Simulation summary

Task: estimate the HISS result for monoclinic SrWO4(010) (#13) (17.3 Å thin film).
Answer: electron affinity χ 3.06 eV

Task: estimate the PBEsol result for a slab model of the (100) surface of AgAlO2 (roughly 11 angstroms thick).
Answer: electron affinity χ 4.89 eV

Task: estimate the PBEsol result for the (100) surface of NaNpCO5 (Pmn21) (4.9 Å film).
Answer: electron affinity χ 3.09 eV

Q: What does rVV10 give for a 2D form of monoclinic HfTiS2Se2 (#12) (2 layers thick)?
A: The electron affinity χ is 5.62 eV.

Task: estimate the HISS+SOC result for a 2D form of monoclinic Ca2PbBr6 (#12) (layer number N = 1).
Answer: electron affinity χ 3.82 eV

Q: What does HSE06 give for monoclinic SrScAgTe3(010) (#11) (8.5 Å thin film)?
A: The electron affinity χ is 3.30 eV.

Q: What does TASK give for Hf_Zr in a sheet of ZrTiS4 (1/6 substitution)?
A: The electron affinity χ is 5.52 eV.

Q: What does HSE06+D3 give for a 2D form of monoclinic ScSbSe3 (#11) (2 layers thick)?
A: The electron affinity χ is 4.39 eV.

Q: What does r²SCAN+D3(BJ) give for triclinic CuZn2P2O8(001) (#2) (18.4 Å thin film)?
A: The electron affinity χ is 5.91 eV.

Q: What does r2SCAN give for V_Si^0 in a sheet of SiTe2 (24 atoms per supercell)?
A: The electron affinity χ is 3.85 eV.

Task: estimate the HSE06 result for a 2D form of trigonal MnS2 (#164) (layer number N = 1) (remark: doubtful).
Answer: electron affinity χ 5.35 eV

Q: What does r²SCAN+rVV10 give for rhombohedral Y2Se3(10-11) (#167) (8.8 Å thin film)?
A: The electron affinity χ is 4.30 eV.

Q: What does PBEsol give for the (11-20) surface of KUF6 (R-3) (3.8 Å film)?
A: The electron affinity χ is 4.78 eV.

Task: estimate the LDA result for the (001) surface of CdAs2 (P21/c) (8.2 Å film).
Answer: electron affinity χ 4.27 eV

Q: What does MS0 give for V_O^0 in a sheet of CaOCl (24 atoms per supercell)?
A: The electron affinity χ is 3.40 eV.

Task: estimate the HISS result for orthorhombic Mg2ZnS2Se(100) (#36) (17.9 Å thin film).
Answer: electron affinity χ 2.66 eV

Q: What does r2SCAN give for rhombohedral In4GaAs3Sb2(11-20) (#160) (4.4 Å thin film)?
A: The electron affinity χ is 3.61 eV.

Q: What does r²SCAN-L give for a sheet of InGaSe2 (Imm2) (2 layers)?
A: The electron affinity χ is 4.17 eV.

Task: estimate the HSE12 result for the (100) surface of Fr2NbSeBr5 (I4mm) (7.6 Å film).
Answer: electron affinity χ 3.99 eV

Task: estimate the HSE06 result for orthorhombic Te(010) (#19) (17.0 Å thin film).
Answer: electron affinity χ 4.22 eV
Experiment gives Te (hexagonal, P3121) an electron affinity of 4.44 eV.

Q: What does r²SCAN+D3(BJ) give for the (10-11) surface of MgZn2N2 (P-3m1) (12.8 Å film)?
A: The electron affinity χ is 3.19 eV.

Task: estimate the HSEsol+SOC result for monoclinic Ag5F3Br2(100) (#12) (15.4 Å thin film).
Answer: electron affinity χ 5.26 eV

Q: What does PBEsol give for tetragonal Hg5SeTe4(100) (#82) (10.2 Å thin film)?
A: The electron affinity χ is 4.18 eV.

Task: estimate the PBEsol result for a 2D form of ZrTeS4.
Answer: electron affinity χ 4.79 eV